At the r2SCAN meta-GGA level, cubic ZnS:I (F-43m) with I_S on 1.56% of S sites, 4.0×10²⁰ cm⁻³ (periodic dopants in the neutral charge state, lattice vectors of the r2SCAN-relaxed undoped host, spin-orbit effects omitted) (remark: the same calculation in HSE06 missed its lab check) shows a Fermi energy EF above the valence-band maximum (VBM) of 3.422 eV, an optical band gap widening of 0.780 eV, an electron optical effective mass of 0.362 mₑ and a bare plasma frequency ωp of 1.23 eV.
According to TASK on r²SCAN geometries, MgZnO2 (Pmc21) with H on 1.56% of the O sites (6.6×10²⁰ cm⁻³) (ordered alloy, periodic array of neutral dopants, site beside 2 Mg and 2 Zn, at the undoped r2SCAN lattice, site symmetry m, no spin-orbit coupling) (remark: the same calculation in HSE06 missed its lab check; another form is close in energy, and other methods may prefer it; the Fermi level is uncertain) has a Fermi energy EF above the valence-band maximum (VBM) of 4.377 eV and an optical band gap widening of 0.605 eV.
According to TASK on r²SCAN geometries, P-substituted SnO₂ (P42/mnm, 2.08% of the Sn sublattice, dopant concentration 5.7×10²⁰ cm⁻³) (periodic dopants in the neutral charge state, lattice vectors of the r2SCAN-relaxed undoped host, spin-orbit effects omitted) (remark: the same calculation in HSE06 missed its lab check) has a Fermi energy EF above the valence-band maximum (VBM) of 3.300 eV, an optical band gap widening of 0.775 eV, an electron optical effective mass of 0.355 mₑ and a bare plasma frequency ωp of 1.49 eV.
According to r2SCAN meta-GGA, P4̅m2 InAlP₂ with Se at 3.4×10²⁰ cm⁻³ on 1.56% of P sites (non-SOC calculation, ordered alloy host at its undoped r2SCAN lattice constants, periodic neutral impurity array) (remark: the same calculation in HSE06 missed its lab check; the sampled k-points may miss some valleys) has a Fermi energy EF above the valence-band maximum (VBM) of 2.081 eV, an electron optical effective mass of 0.433 mₑ and a bare plasma frequency ωp of 1.04 eV.
According to LAK on r²SCAN geometries, diamond (Fd-3m) with 1.56% of the C atoms replaced by As (2.8×10²¹ cm⁻³) (periodic dopants in the neutral charge state, lattice vectors of the r2SCAN-relaxed undoped host, spin-orbit effects omitted) (remark: the same calculation in HSE06 missed its lab check; the Fermi level is uncertain) has a Fermi energy EF above the valence-band maximum (VBM) of 4.918 eV.
According to TASK on r²SCAN geometries, AlSb (F-43m) with Se on 6.25% of the Sb sites (1.1×10²¹ cm⁻³) (periodic array of neutral dopants, at the undoped r2SCAN+rVV10 lattice, no spin-orbit coupling) (remark: the same calculation in HSE06 missed its lab check; the sampled k-points may miss some valleys) has a Fermi energy EF above the valence-band maximum (VBM) of 2.261 eV.
At the LAK on r²SCAN geometries level, wurtzite CdSe (P63mc) with I on 6.25% of the Se sites (1.1×10²¹ cm⁻³) (periodic array of neutral dopants, at the undoped r2SCAN+rVV10 lattice, no spin-orbit coupling) (remark: the same calculation in HSE06 missed its lab check) shows a Fermi energy EF above the valence-band maximum (VBM) of 2.860 eV, an optical band gap widening of 1.472 eV, an electron optical effective mass of 0.478 mₑ and a bare plasma frequency ωp of 1.78 eV.
At the r2SCAN meta-GGA level, wurtzite CdSe (P63mc) with Cl on 6.25% of the Se sites (1.1×10²¹ cm⁻³) (periodic array of neutral dopants, at the undoped r2SCAN+rVV10 lattice, no spin-orbit coupling) (remark: the same calculation in HSE06 missed its lab check) shows a Fermi energy EF above the valence-band maximum (VBM) of 2.436 eV, an optical band gap widening of 1.374 eV, an electron optical effective mass of 0.479 mₑ and a bare plasma frequency ωp of 1.78 eV.